First-principles data

Calculations on rhombohedral CuTiON [R3m] with HSE yield a theoretical band gap of 2.33 eV.

Calculations on orthorhombic AlSi3C3N [Pmn21] with HSE yield a theoretical band gap of 2.27 eV.